DFT results

wurtzite GaN (P63mc), interstitial Rh, charge +2, spin 1/2, about Cs symmetry, nucleus: N with 4 Ga at 1.95 to 2.02 Å and 1 Rh at 2.41 Å, 2.41 Å from the atom with the most spin by HSE → smallest-magnitude principal value of the ¹⁴N hyperfine tensor 37.3 MHz, nitrogen-14 hyperfine interaction tensor eigenvalue with the middle absolute value 37.7 MHz, A(¹⁴N) principal value (largest in magnitude) 58.1 MHz, core contribution to A_iso(¹⁴N) -6.46 MHz